Calculated properties

[LAK on r2SCAN geometries] amorphous 5:1:3 indium-gallium-zinc oxide, O atom (bonded to 4 In; 3.06 Å from the defect) at an O vacancy (charge 0; the missing O was bonded to 2 In, 1 Ga and 1 Zn; nearest metals In at 1.7 Å, In at 1.9 Å, Zn at 2.6 Å, Ga at 3.2 Å and Ga at 3.3 Å) (remark: such values missed their lab check; a learned potential made the glass; the sign means little, as η is near 1): ¹⁷O quadrupole coupling C_Q (eQV_zz/h) = 1.61 MHz
[r2SCAN] amorphous 1:2:1 indium-gallium-zinc oxide, O atom (of a hydroxyl; neighbours Zn at 2.02 Å (which has 4 O), In at 2.22 Å (6 O), In at 2.28 Å (6 O); H at 0.989 Å; 0.99 Å from the defect) at interstitial H (charge -1; as a hydroxyl; nearest metals Zn at 2.3 Å, Ga at 2.6 Å, In at 2.7 Å, In at 2.7 Å and In at 2.8 Å) (remark: such values missed their lab check; a learned potential made the glass; metals trap two of the electrons, and in HSE06 such forms are almost never as stable as charge +1; includes a lasting rearrangement of the glass): ¹⁷O quadrupole coupling C_Q (eQV_zz/h) = -4.69 MHz, asymmetry parameter η of the electric field gradient tensor = 0.76
[HSE06 on r2SCAN geometries] amorphous 4:1:1 indium-gallium-zinc oxide, O atom (bonded to 2 In, 1 Ga and 1 Zn; 3.03 Å from the defect) at an O vacancy holding two H (charge +2; as one H on metal and a hydroxyl; the missing O was bonded to 4 In; nearest metals In at 2.1 Å, In at 2.3 Å, In at 2.5 Å, In at 2.6 Å and Ga at 3.3 Å) (remark: such values missed their lab check; a learned potential made the glass; the sign means little, as η is near 1): ¹⁷O quadrupole coupling C_Q (eQV_zz/h) = -3.57 MHz
[HSE06 on r2SCAN geometries] amorphous 10:1:1 indium-gallium-zinc oxide, O atom (bonded to 3 In; 3.84 Å from the defect) at an O vacancy holding one H (charge -1; as H on metal; the missing O was bonded to 3 In; nearest metals In at 1.8 Å, In at 2.2 Å, In at 2.2 Å, In at 2.9 Å and In at 3.6 Å) (remark: such values missed their lab check; a learned potential made the glass; it may ionize in a larger cell; metals trap two of the electrons, and in HSE06 such forms are almost never as stable as charge +1): ¹⁷O quadrupole coupling C_Q (eQV_zz/h) = 5.96 MHz
[r2SCAN] amorphous In-Ga oxide (In:Ga = 1:1), O atom (bonded to 1 In and 2 Ga; to 2 In and 1 Ga without the defect; 3.98 Å from the defect) at interstitial H (charge -1; as a hydroxyl; nearest metals Ga at 2.4 Å, In at 2.7 Å, In at 2.8 Å, Ga at 3.0 Å and Ga at 3.1 Å) (remark: such values missed their lab check; a learned potential made the glass; it may ionize in a larger cell; metals trap two of the electrons, and in HSE06 such forms are almost never as stable as charge +1): ¹⁷O quadrupole coupling C_Q (eQV_zz/h) = 4.41 MHz, asymmetry parameter η of the electric field gradient tensor = 0.56
[r2SCAN] amorphous 1:4:1 indium-gallium-zinc oxide, O atom (bonded to 1 In and 2 Ga; 3.22 Å from the defect) at an O vacancy (charge 0; the missing O was bonded to 3 In and 1 Ga; nearest metals Ga at 1.6 Å, In at 1.8 Å, In at 2.6 Å, In at 2.7 Å and Ga at 3.2 Å) (remark: such values missed their lab check; a learned potential made the glass): ¹⁷O quadrupole coupling C_Q (eQV_zz/h) = 3.80 MHz, asymmetry parameter η of the electric field gradient tensor = 0.63
[LAK on r2SCAN geometries] amorphous 2:1:3 indium-gallium-zinc oxide, O atom (bonded to 2 In and 2 Zn; 2.73 Å from the defect) at an O vacancy with one H 3.7 Å away (charge +1; as H on metal; the missing O was bonded to 3 In and 2 Zn; the metals nearest to the vacant site are Zn at 2.2 Å, In at 2.2 Å, In at 2.3 Å, In at 2.5 Å and Zn at 2.5 Å) (remark: such values missed their lab check; a learned potential made the glass): ¹⁷O quadrupole coupling C_Q (eQV_zz/h) = 2.65 MHz
[HSE06 on r2SCAN geometries] amorphous 1:1:2 indium-gallium-zinc oxide, O atom (bonded to 1 In, 1 Ga and 2 Zn; 2.68 Å from the defect) at an O vacancy holding two H (charge 0; as two H on metals; the missing O was bonded to 2 In and 2 Zn; nearest metals Zn at 1.8 Å, In at 2.2 Å, In at 2.4 Å, Zn at 2.6 Å and Ga at 3.3 Å) (remark: such values missed their lab check; a learned potential made the glass): ¹⁷O quadrupole coupling C_Q (eQV_zz/h) = -4.66 MHz
[LAK on r2SCAN geometries] a-InGaO (In:Ga = 1:5), O atom (bonded to 3 Ga at 1.86 to 1.95 Å) (the lower in coupling of 2 such), sample 7, generated by quenching, no defect introduced (remark: such values missed their lab check; a learned potential made the glass): ¹⁷O quadrupole coupling C_Q (eQV_zz/h) = 4.73 MHz
[LAK on r2SCAN geometries] amorphous Ga-Zn oxide (Ga:Zn = 1:1), O atom (bonded to 2 Ga and 1 Zn; 3.47 Å from the defect) at interstitial H (charge -1; as H on metal; nearest metals Zn at 1.7 Å, Zn at 1.7 Å, Ga at 3.1 Å, Ga at 3.2 Å and Ga at 3.4 Å) (remark: such values missed their lab check; a learned potential made the glass; usually not the lowest form at this charge): ¹⁷O quadrupole coupling C_Q (eQV_zz/h) = 3.86 MHz
[LAK on r2SCAN geometries] a-InGaO (In:Ga = 2:1), O atom (bonded to 2 In and 1 Ga; 3.76 Å from the defect) at interstitial H (charge -1; as H on metal; nearest metals In at 1.9 Å, In at 1.9 Å, Ga at 2.3 Å, In at 3.2 Å and Ga at 3.3 Å) (remark: such values missed their lab check; a learned potential made the glass; usually not the lowest form at this charge): ¹⁷O quadrupole coupling C_Q (eQV_zz/h) = 4.03 MHz
[r2SCAN with semicore states] amorphous In-Ga-Zn oxide (In:Ga:Zn = 3:2:1), O atom (bonded to 1 In, 2 Ga and 1 Zn at 1.86 to 2.32 Å), defect-free, quenched sample 5 (remark: such values missed their lab check; a learned potential made the glass): ¹⁷O quadrupole coupling C_Q (eQV_zz/h) = -3.22 MHz